1. HgHfN₂ [P3m1]: DFT (PBEsol) (remark: without LO-TO splitting) highest-frequency Γ mode without LO–TO splitting 659 1/cm
2. Ca₂RhO₄ [I4/mmm]: MACE-MPA-0 (machine-learned potential) (remark: without LO-TO splitting) highest-frequency Γ mode without LO–TO splitting 675 1/cm